Computed values

Q: What does r²SCAN+D3(BJ)-ATM give for Cs₂MoF₅ (space group P4/mmm) (+1.5% equibiaxial strain in (001), other strain components zero) (remark: not the ground state)?
A: The largest spin moment on one atom is 1.948 μB, the energy relative to the unstrained cell is 1.254 meV/atom and the mean in-plane stress, positive in tension is 0.571 GPa.